amorphous indium-gallium oxide (1:2 In:Ga), O atom (bonded to 1 In and 2 Ga; 2.98 Å from the defect) at an O vacancy (charge 0; the missing O was bonded to 2 In and 1 Ga; nearest metals In at 1.6 Å, Ga at 1.8 Å, In at 2.7 Å, Ga at 3.0 Å and Ga at 3.3 Å) / HSE06 on r2SCAN geometries (remark: such values missed their lab check; a learned potential made the glass) / ¹⁷O QCC (C_Q) 5.75 MHz
amorphous phase of In-Ga-Zn-O with 2:1:1 cation stoichiometry, O atom (bonded to 3 In and 1 Ga; 3.01 Å from the defect) at interstitial H (charge +1; as a hydroxyl; nearest metals In at 2.5 Å, In at 2.5 Å, Ga at 2.5 Å, Ga at 2.5 Å and In at 2.9 Å) / DFT-r2SCAN (remark: such values missed their lab check; a learned potential made the glass) / ¹⁷O QCC (C_Q) -4.48 MHz / quadrupolar asymmetry parameter ηQ 0.56
amorphous indium-gallium oxide (1:5 In:Ga), O atom (bonded to 1 In and 2 Ga at 1.83 to 2.10 Å), pristine structure from quench run 5 / DFT-r2SCAN (remark: such values missed their lab check; a learned potential made the glass) / ¹⁷O QCC (C_Q) 5.10 MHz / quadrupolar asymmetry parameter ηQ 0.33
amorphous indium-gallium oxide (1:1 In:Ga), O atom (bonded to 3 In and 1 Ga; 3.25 Å from the defect) at an O vacancy (charge 0; the missing O was bonded to 2 In and 2 Ga; nearest metals Ga at 1.3 Å, In at 1.9 Å, In at 2.2 Å, Ga at 2.6 Å and Ga at 3.6 Å) / HSE06 on r2SCAN geometries (remark: such values missed their lab check; a learned potential made the glass; the sign means little, as η is near 1) / ¹⁷O QCC (C_Q) 2.58 MHz
amorphous phase of In-Ga-Zn-O with 2:3:1 cation stoichiometry, O atom (bonded to 2 In and 1 Ga; to 2 In and 2 Ga without the defect; 1.95 Å from the defect) at an O vacancy (charge +2; the missing O was bonded to 1 In and 2 Ga; nearest metals In at 2.0 Å, Ga at 2.3 Å, Ga at 2.5 Å, Ga at 3.5 Å and Ga at 3.7 Å) / DFT-r2SCAN (remark: such values missed their lab check; a learned potential made the glass; includes a lasting rearrangement of the glass) / ¹⁷O QCC (C_Q) 6.12 MHz / quadrupolar asymmetry parameter ηQ 0.23
amorphous In-Ga-Zn oxide (In:Ga:Zn = 1:1:2), O atom (bonded to 2 In and 2 Zn; 3.18 Å from the defect) at an O vacancy holding one H (charge +1; as H on metal; the missing O was bonded to 2 In and 2 Zn; nearest metals Zn at 1.7 Å, In at 2.2 Å, In at 2.5 Å, Zn at 2.7 Å and Ga at 3.2 Å) / HSE06 on r2SCAN geometries (remark: such values missed their lab check; a learned potential made the glass) / ¹⁷O QCC (C_Q) 2.21 MHz
amorphous phase of In-Ga-Zn-O with 1:4:1 cation stoichiometry, O atom (bonded to 3 Ga; to 2 Ga without the defect; 3.00 Å from the defect) at interstitial H (charge +1; as a hydroxyl; nearest metals Zn at 2.5 Å, Ga at 2.6 Å, In at 2.6 Å, Ga at 2.8 Å and Ga at 2.8 Å) / HSE06 on r2SCAN geometries (remark: such values missed their lab check; a learned potential made the glass; includes a lasting rearrangement of the glass) / ¹⁷O QCC (C_Q) 6.65 MHz
amorphous In-Ga-Zn oxide (In:Ga:Zn = 3:2:1), O atom (bonded to 3 In; 3.50 Å from the defect) at interstitial H (charge -1; as H on metal; nearest metals In at 1.8 Å, In at 1.9 Å, In at 2.7 Å, In at 3.0 Å and Zn at 3.2 Å) / LAK on r2SCAN geometries (remark: such values missed their lab check; a learned potential made the glass; usually not the lowest form at this charge) / ¹⁷O QCC (C_Q) 2.53 MHz